First-principles data

compound; system; functional; remark; isotropic hyperfine coupling constant of ⁶⁷Zn [MHz]; axial component (A∥ − A_iso)/2 of the ⁶⁷Zn hyperfine tensor [MHz]
bixbyite In2O3; Zn_In–Zr_In, charge +1, spin 1/2, on the In site with 6 O at a mean 2.19 Å and the In site with 6 O at a mean 2.19 Å, about C1 symmetry, nucleus: Zn with 5 O at 2.05 to 2.18 Å, part of the defect, 2.67 Å from the atom with the most spin; HSE06; the isotropic part lacks core polarization; -16.6; 1.07